Simulation summary

hybrid DFT (HSE06) predicts that a-Al2O3/a-SiO2 interface with a nearby oxygen vacancy (2.1 Å from interface 1 in a-Al2O3, coordinated by 3 Al) (remark: one site in one model; a metastable level; an unsure charge correction; a lower structure may be missing; this method missed its lab check; includes rebonding) has a vertical transition level relative to the a-Al2O3 valence band maximum, q = +1 → +2 of 1.34 eV, a Franck-Condon relaxation energy in charge state +2 after the vertical transition from +1 of 3.05 eV and a 1D configuration coordinate offset ΔQ, charge states +2/+1 of 16.2 amu^½ Å.